1. amorphous InGaO_x (In/Ga = 1/1), O atom (bonded to 3 In and 1 Ga; 3.93 Å from the defect) at an O vacancy holding one H (charge -1; as H on metal; the missing O was bonded to 3 In; nearest metals In at 1.7 Å, In at 1.9 Å, In at 2.4 Å, Ga at 3.4 Å and In at 3.4 Å): r2SCAN (remark: such values missed their lab check; a learned potential made the glass; metals trap two of the electrons, and in HSE06 such forms are almost never as stable as charge +1) ¹⁷O quadrupole coupling C_Q (eQV_zz/h) -3.62 MHz, asymmetry parameter η of the electric field gradient tensor 0.69
2. a-InGaZnO (In:Ga:Zn = 4:2:3), Zn atom (bonded to 5 O; 3.67 Å from the defect) at an O vacancy holding one H (charge +1; as H on metal; the missing O was bonded to 1 In, 1 Ga and 2 Zn; nearest metals Zn at 1.9 Å, Zn at 2.0 Å, Ga at 2.9 Å, Ga at 3.0 Å and In at 3.7 Å): r2SCAN (remark: not checked against measurements; a learned potential made the glass; includes a lasting rearrangement of the glass; without the cell's charged background, about 0.2 eV higher per unit of positive charge; with the core hole its sign may differ) initial-state Zn 1s core-level binding energy shift relative to the Zn average in the defect-free film -0.01 eV, initial-state chemical shift of the Zn 1s XPS binding energy from the same atom's defect-free value -0.10 eV
3. OH-terminated amorphous HfO2 (6.7 OH nm⁻²), reaction Hf(NEtMe)4 → HfC12H32N4(H)* (in which the surface's O-H bond parts, with what it took from the surface in brackets; Hf(NEtMe)4 = tetrakis(ethylmethylamido)hafnium) at a full inhibitor layer of (dimethylamino)trimethylsilane (bound by SiMe3(NMe2) + H* → SiC3H9* + C2H7N; 2.5 per nm²), less one molecule per cell,, at a gas pressure of 10 Pa, in a 1.19 nm² simulation cell: transition-state theory on ωB97M-V//r²SCAN+rVV10 (remark: not checked against measurements; a product has no bond to the surface, and might desorb; crowded by its periodic images; one patch of a glass that a learned potential made; the product can fall back, so it assumes a further step that takes 1 s; with estimated vibrations) log₁₀ of the net reaction rate per surface site (s⁻¹) at 150 °C, side reactions ignored -7.3, log₁₀ of the net reaction rate per surface site (s⁻¹) at 250 °C, side reactions ignored -9.7, log₁₀ of the net reaction rate per surface site (s⁻¹) at 350 °C, side reactions ignored -11.4
4. ruthenium incorporated on aluminum sites at the Σ9 symmetric tilt GB (plane (221), rotation axis [1-10]) in CsCl-type RuAl, boundary loaded with 1.25 solute atoms per nm²: r²SCAN + Landauer transport (remark: this method missed its lab check on pure metals' clean boundaries; may not be converged) solute contribution to the specific grain boundary resistance 0.341 fΩ m², resistance–area product (RA) 1.19 fΩ m², electron reflection coefficient R (mean) 62.1 %, conductance per area from the Landauer formula 0.5217 ×10¹⁵ S/m²